DFT results

## Ba3Ce2UN6 (barium cerium uranium nitride) in C2/m
r2SCAN meta-GGA results
⟨V_Bader⟩(Ba): 24.8 Å^3
⟨V_Bader⟩(Ce): 17.6 Å^3
⟨V_Bader⟩(U): 16.5 Å^3
⟨V_Bader⟩(N): 15.5 Å^3

## K3PrEr2Se6 (potassium praseodymium erbium selenide) in C2/m
r2SCAN+rVV10 results
⟨V_Bader⟩(K): 21.3 Å^3
⟨V_Bader⟩(Pr): 20.5 Å^3
⟨V_Bader⟩(Er): 15.8 Å^3
⟨V_Bader⟩(Se): 38.5 Å^3

## Ti2MoCu intermetallic in P4/mmm
r2SCAN meta-GGA results
⟨V_Bader⟩(Ti): 10.8 Å^3
⟨V_Bader⟩(Mo): 20.6 Å^3
⟨V_Bader⟩(Cu): 18.1 Å^3

## CaGeSiO5 in C2/c
r2SCAN meta-GGA results
⟨V_Bader⟩(Ca): 11.4 Å^3
⟨V_Bader⟩(Ge): 6.0 Å^3
⟨V_Bader⟩(Si): 2.8 Å^3
⟨V_Bader⟩(O): 13.3 Å^3

## Li4YPu3S8 (lithium yttrium plutonium sulfide) in R-3m
r2SCAN meta-GGA results
⟨V_Bader⟩(Li): 4.0 Å^3
⟨V_Bader⟩(Y): 14.3 Å^3
⟨V_Bader⟩(Pu): 20.0 Å^3
⟨V_Bader⟩(S): 31.2 Å^3

## KNaGa2Br8 (potassium sodium gallium bromide) in R-3
r2SCAN+rVV10 results
⟨V_Bader⟩(K): 25.2 Å^3
⟨V_Bader⟩(Na): 9.8 Å^3
⟨V_Bader⟩(Ga): 12.6 Å^3
⟨V_Bader⟩(Br): 39.2 Å^3

## FeBi2 intermetallic in I4/mcm
r2SCAN meta-GGA results
⟨V_Bader⟩(Fe): 15.2 Å^3
⟨V_Bader⟩(Bi): 28.2 Å^3

## Ca2Pt3Sb (calcium platinum antimonide) in R-3m
r2SCAN meta-GGA results
⟨V_Bader⟩(Ca): 13.3 Å^3
⟨V_Bader⟩(Pt): 23.8 Å^3
⟨V_Bader⟩(Sb): 21.5 Å^3